DFT results

a T-phase (P42/nmc) ZrO₂ (112) film with 6 layers of metal ions and vacuum on both sides (indexed with a = 3.6 Å, b = 3.6 Å, c = 5.2 Å, no adsorbates, symmetry imposed) was studied in r²SCAN+rVV10 (remark: not checked against measurements; keeps its phase only while its symmetry is held), where its surface stress along the 5.08 Å cell edge (tensile positive) equals -2.08 N/m, its surface stress ⊥ 5.08 Å cell edge (+ tensile, − compressive) equals 4.82 N/m and its magnitude of the surface stress f_xy (x along the 5.08 Å cell edge) equals 0.02 N/m.